DFT results

Q: What does HSE12s give for Ta5Ru6Pt in Immm?
A: The calculated band gap is 0.00 eV.

Task: estimate the PET-OMat-S (machine-learned potential) result for Cd8Sr4CaBa3 in R3m, rhombohedral (remark: doubtful: it relaxed to a cell whose proportions differ from the given one's by over 8%).
Answer: largest normal-mode wavenumber at the simulation cell's Brillouin-zone center 141.0 cm⁻¹ and alloy formation enthalpy from the R3m parent compounds BaSrCd2 and CaSrCd2 11.88 meV atom⁻¹